Computed values

Formula, Case, Method, Remark, Result
Si–N bond cleavage in Si(CH3)3-NHSiH3 (a cluster model of SiCN) by OH⁻ in aqueous solution, "3 further explicit waters, etchant at 1 mol/L, associative path", PBE0-D3(BJ)/SMD//B3LYP-D4, this method missed its lab check; the change with temperature is unreliable; ωB97M-V's Si-N barriers are far below those from measured etch rates, "log10 of the Eyring rate per bond in s⁻¹ (80 °C, 1 mol/L of etchant) -3.2"
H3PO4-induced splitting of Si(OH)3-OSi(OH)3 (SiO2 model cluster) at its Si–O bond under aqueous conditions, "3 further explicit waters, etchant at 1 mol/L, associative path", ωB97M-V/C-PCM//B3LYP-D4, this method missed its lab check; the change with temperature is unreliable, "log10 of the Eyring rate per bond in s⁻¹ (80 °C, 1 mol/L of etchant) 0.8; log10 of the Eyring rate per bond in s⁻¹ (160 °C, 1 mol/L of etchant) 0.9"
"aqueous-phase reaction of HF, aided by H3O⁺, with the silicon nitride model compound Si(NH2)3-NHSiF3 to break the Si–N bond", "3 further explicit waters, etchant at 1 mol/L, its parts already together, associative path", PBE0-D3(BJ)/SMD//B3LYP-D4, "this method missed its lab check; the change with temperature is unreliable; probably overstates the barrier, as another protonated group would leave first; ωB97M-V's Si-N barriers are far below those from measured etch rates", "log10 of the Eyring rate per bond in s⁻¹ (80 °C, 1 mol/L of preassociated etchant) 0.9"
rupture of the silicon–oxygen bond of the low-k organosilicate model compound Si(CH3)(OH)2-OSi(OH)3 by HF in an aqueous medium, "3 further explicit waters, etchant at 1 mol/L, associative path", r2SCAN-D4/SMD//B3LYP-D4, this method missed its lab check; the change with temperature is unreliable, "log10 of the Eyring rate per bond in s⁻¹ (80 °C, 1 mol/L of etchant) 1.6"
"Ge(OH)3-OSiH3 + H2O (aqueous Ge–O cleavage, SiGe oxide cluster model)", "3 further explicit waters, in pure water, associative path", DLPNO-CCSD(T)/CBS//B3LYP-D4 plus ωB97M-V/SMD solvation, this method missed its lab check; the change with temperature is unreliable, "log10 of the Eyring rate per bond in s⁻¹ (80 °C, in pure water) 0.5; log10 of the Eyring rate per bond in s⁻¹ (160 °C, in pure water) 0.9"
Ta–O bond cleavage in TaO(OH)2-OTaO(OH)2 (a cluster model of Ta2O5) by HF2⁻ in aqueous solution, "3 further explicit waters, etchant at 1 mol/L, a path on which the metal first binds the new group", ωB97M-V/C-PCM//B3LYP-D4, "this method missed its lab check; the change with temperature is unreliable; rough, as its top isn't a saddle; the metal has fewer neighbors than in many solids, so may react far more easily than its film; the metal may hold too few waters; ωB97M-V's barriers on metals are below measured ones; forms with a further bridge, which can be much lower, were left out", "log10 of the Eyring rate per bond in s⁻¹ (80 °C, 1 mol/L of etchant) -3.8"
wet chemical oxidation of the Ge-Si bond in SiGe (cluster model Ge(SiH3)(OH)2-SiH3) by aqueous Cl2, "3 further explicit waters, etchant at 1 mol/L, one-step oxidation", LC-ωPBE-D3(BJ)/SMD//B3LYP-D4, this method missed its lab check; the change with temperature is unreliable; ωB97M-V's barriers for Ge and SiGe are far above those from measured etch rates, "log10 of the Eyring rate per bond in s⁻¹ (80 °C, 1 mol/L of etchant) -2.3"
"Si–H bond-breaking reaction of Si(SiH3)3–H, a cluster model for Si, with F⁻(aq)", "3 further explicit waters, etchant at 1 mol/L, direct path with no adduct", r2SCAN-D4/SMD//B3LYP-D4, this method missed its lab check; the change with temperature is unreliable, "log10 of the Eyring rate per bond in s⁻¹ (80 °C, 1 mol/L of etchant) -6.6"
HF-induced splitting of Ge(SiH3)3-SiH3 (SiGe model cluster) at its Ge–Si bond under aqueous conditions, "3 further explicit waters, etchant at 1 mol/L, direct path with no adduct", ωB97M-V/C-PCM//B3LYP-D4, this method missed its lab check; the change with temperature is unreliable; ωB97M-V's barriers for Ge and SiGe are far above those from measured etch rates, "log10 of the Eyring rate per bond in s⁻¹ (80 °C, 1 mol/L of etchant) -20.6"
the aqueous cleavage of the Si-O bond of Si(OH)2F-OSiH3 (a cluster model of SiO2) by two HF, "3 further explicit waters, etchant at 1 mol/L, its parts already together, associative path", DLPNO-CCSD(T)/CBS//B3LYP-D4 plus ωB97M-V/SMD solvation, this method missed its lab check; the change with temperature is unreliable, "log10 of the Eyring rate per bond in s⁻¹ (80 °C, 1 mol/L of preassociated etchant) 3.1"
aqueous cleavage of the Ge-F bond of Ge(OH)3-F by H2O2 (keeping its O-O bond), "3 further explicit waters, etchant at 1 mol/L, associative path", ωB97M-V/C-PCM//B3LYP-D4, this method missed its lab check; the change with temperature is unreliable, "log10 of the Eyring rate per bond in s⁻¹ (80 °C, 1 mol/L of etchant) 4.1"
Si-Si bond cleavage in Si(SiH3)2(OH)-SiH3 (a cluster model of silicon) by H2F3⁻ in aqueous solution, "3 further explicit waters, etchant at 1 mol/L, associative path", r2SCAN-D4/SMD//B3LYP-D4, this method missed its lab check; the change with temperature is unreliable, "log10 of the Eyring rate per bond in s⁻¹ (80 °C, 1 mol/L of etchant) 0.1"